| formula | space group | functional | result |
|---|---|---|---|
| NaCaBiWO6 | Pna2_1 | r²SCAN | computed band gap 3.50 eV |
| CoGe4As2 | P-3m1 | r²SCAN | magnetic moment 0.00 μB/atom |
| Mn2GeTe | Ima2 | r²SCAN | density 5.64 g/cm³; energy above competing phases 287 meV/atom; cohesive energy 3.24 eV/atom; states at Fermi level 0.07 per eV per atom |
| Sn4GeO5 | P4/n | r²SCAN | magnetic moment 0.00 μB/atom |
| Rb2VSe3 | C2/m | r²SCAN | largest atomic moment 0.52 μB; magnetisation 0.00 T; lead of parallel spins over the best other order -89 meV per magnetic atom |
| CuZr2N3 | R-3m | HSE | volume 13.2 Å³/atom |
| CsNaSe2 | Pmc2_1 | r²SCAN+rVV10 | formation energy -1.05 eV/atom |
| Ti16N17 | P-1 | r²SCAN+rVV10 | computed band gap 0.00 eV |
| Ni9O14 | C2 | r²SCAN+U | magnetic moment 0.00 μB/atom |
| Hf3Sn2O8 | Pc | HSE | computed least direct gap 3.29 eV; computed band gap with spin-orbit coupling 3.13 eV |
| AlSF | P42/mmc | r²SCAN | electronic permittivity 4.04; lowest optical vibration at Γ 199 cm⁻¹; highest vibration at Γ, with the longitudinal shift 700 cm⁻¹ |
| Cu2CdO4 | I4_1/a | r²SCAN | electronic permittivity by r2SCAN 9.68 |
| LuPa3N4 | P4/nmm | r²SCAN | volume 14.7 Å³/atom |
| LiNi16Si24Te8 | P-3m1 | r²SCAN | volume 16.0 Å³/atom |
| LaCoGa | Pnma | r²SCAN | volume 20.1 Å³/atom |
| TaGe2 | P6222 | GGA-PBEsol | magnetic moment 0.00 μB/atom |